Calculations on a neutral Pd monovacancy (V_{Pd}) in PdTe2 (space group No. 205) (24-atom cell, Te-rich) with r2SCAN+rVV10 (remark: doubtful: it includes the strain energy of another functional's geometry) yield a ΔE_f of 0.2 eV.

With HSE06@PBE, we obtain for InGaO3(11-20) surface (space group No. 161) (10.5 Å film) a calculated E_g (direct) of 2.941 eV. In the lab, bulk InGaO3 (β-Ga2O3 type, C2/m) shows a band gap of 3.3 eV (approximate).

Calculations on a sheet of Na2ReI6 with hybrid DFT (HSE06) yield a calculated band gap of 2.4 eV.

Calculations on ZrCuSiP(100) surface (space group No. 129) (7.1 Å film) with DFT (PBEsol) yield a WF of 4.7 eV.

With DFT (PBEsol), we obtain for B2 AlCo (space group No. 221) a calculated density of 6.344 g/cm3, an average distance from each atom to its closest neighbor of 2.444 Å, an average nearest-neighbor distance around Al (CN = 12) of 2.570 Å and an average nearest-neighbor distance around Co (CN = 12) of 2.570 Å. When it is measured, the density is 6.1 g/cm³.

With DFT (PBE), we obtain for D019 Mg3Sn a formation enthalpy of -0.1 eV per atom.

With DFT (LDA), we obtain for Ca2N(11-20) surface (space group No. 166) (5.3 Å film) (remark: doubtful: it includes the strain energy of another functional's geometry) a specific surface energy of 1.0 J/m².

With rev-vdW-DF2, we obtain for TiGeSi (space group No. 43) an electronic DOS in a window of about ±0.2 eV centered on the Fermi energy of 0.363 states/eV per atom.

With DFT (PBE), we obtain for Zr3TeS2 (space group No. 155) (remark: doubtful: differences from other cells or methods may come from unequal k-meshes, smearings or other settings) a compression modulus of 116 GPa.

Calculations on MoCuAl4 (space group I4/mmm) with DFT (PBEsol) yield an a of 6.154 Å, a length of lattice vector c of 5.498 Å, a calculated density of 4.266 g/cm3, an average distance from each atom to its closest neighbor of 2.573 Å and an average nearest-neighbor distance around Cu (CN = 10) of 2.609 Å.

With DFT (r2SCAN), we obtain for a thin film exposing the (0001) face of Ti (about 9 Å thick, with Ta for the outermost Ti) an electronic DOS in a window of about ±0.2 eV centered on the Fermi energy of 1.664 states/eV per atom.

Calculations on Na2BaMgPNO8 (space group No. 143) with r2SCAN+rVV10 (remark: doubtful) yield a harmonic average of the effective mass of holes over crystal directions of 3.215 m₀.

Calculations on a Mn substitutional (Mn_{Ta}) in Ta (space group No. 229) (12.5% Mn) with WC yield an electronic DOS in a window of about ±0.4 eV centered on the Fermi energy of 1.188 states/eV per atom.

Calculations on Pb3GeSi8 (space group No. 8) with DFT (r2SCAN) (remark: doubtful: it includes the strain energy of another functional's geometry) yield a formation enthalpy of 0.3 eV per atom.

Calculations on the (110) surface of MoGeSi (space group I4mm) (11.5 Å film) with PBE+D2 (remark: doubtful: it includes the strain energy of another functional's geometry) yield a specific surface energy of 2.5 J/m².

With hybrid DFT (HSE06), we obtain for ordered Mg0.5Zn0.5O(11-20) surface (space group No. 156) (8.2 Å film) an E_vac − E_CBM of 3.2 eV.